hexagonal SrRuO<sub>3</sub> (SRO) [#194] by r2SCAN meta-GGA => mean Bader charge (Sr) 1.67 e, mean Bader charge (Ru) 1.76 e, mean Bader charge (O) -1.14 e
tetragonal Zn<sub>2</sub>SiO<sub>4</sub> (zinc silicate) [#121] by r2SCAN meta-GGA => shear modulus 36.6 GPa, Young's modulus 99.2 GPa, Poisson ratio 0.35, density 4.31 g/cm³, hydrostatic bulk modulus 113 GPa, universal anisotropy index 1.3 [observed: Zn2SiO4 (willemite, R-3): density 4.04 g/cm³ (specific gravity of natural mineral)]
BaZrO3 [R-3] by r2SCAN meta-GGA => field gradient Vzz (Ba) 1.99 ×10²¹ V/m², field gradient's asymmetry (Ba) 0.00, quadrupole coupling size (Ba) 11.4 MHz, highest NQR line (Ba) 5.68 MHz, field gradient Vzz (Zr) -1.59 ×10²¹ V/m², field gradient's asymmetry (Zr) 0.00
cubic YCu<sub>3</sub>Ni<sub>4</sub>O<sub>12</sub> [#204] by r²SCAN+U => mean Bader charge (Y) 2.27 e, mean Bader charge (Cu) 1.30 e, mean Bader charge (Ni) 1.48 e, mean Bader charge (O) -1.01 e